At the vdW-DF-cx level, tetragonal CsCdSb (#129) shows an energy of formation of -0.5 eV per atom. According to PBEsol, HfWO5 (Pmc21) (on the lattice of TiWO5) (remark: doubtful) has a hole mass (harmonic mean over directions) of 4.236 m_e. According to non-SCC DFTB (tight binding), hexagonal SiO2 (#180) (+1% [11-20] uniaxial strain) has an energy relative to the unstrained cell of 0.501 meV/atom and a uniaxial stress, positive in tension of 1.246 GPa. At the PBEsol level, tetragonal ordered Mo0.5W0.5O3 (#123) (+0.5% isotropic strain within the (001) plane) shows a volume of 14 Å³ per atom. At the PBE+D3(BJ) level, monoclinic Al2SbBr (#8) (constrained to the Ga2SbBr lattice) shows a mean distance to the nearest neighbour of 2.598 Å and a mean distance from the Al site to its first shell of neighbours of 2.659 Å. According to PET-OMat-S (machine-learned potential), L21 Fe2CoGa has an energy of formation of 0.0 eV per atom. According to PET-OMat-S (machine-learned potential), In5Sb3As2 (I-4m2) (-1.5% biaxial strain in the (001) plane) has an energy relative to the unstrained cell of 2.794 meV/atom and a mean in-plane stress, positive in tension of -0.877 GPa. At the PBEsol level, anatase TiO2 shows an energy relative to the Pbca structure of -6.95 meV/atom. At the PBE level, tetragonal Cs2PbGeI6 (#123) (at 1.5 gigapascals) shows a mean electron mass of 0.14 electron masses. At the PBE level, hexagonal Er2CoAl3 (#194) shows a lattice constant a of 5.472 Å and a lattice constant c of 8.518 Å. According to MACE-MPA-0 (machine-learned potential), tetragonal MoO2 has a bulk modulus of 220 GPa. At the r²SCAN+rVV10 level, HfSeTe (P-6m2) (on the lattice of MoSeTe) shows a density of states within about 0.2 eV of the Fermi level of 0.664 states/eV per atom.